Calculated properties

DFT (LDA) predicts that CaPbTi₂O₆ [P4mm] (+2.4% axial strain in the [110] direction) has a calculated VBM–CBM gap of 1.98 eV. PBE0 gives ordered Ge₀.₂₅Si₀.₇₅ [P3m1] (biaxial ε_∥ = -1.2%, (0001) plane) a calculated VBM–CBM gap of 1.63 eV.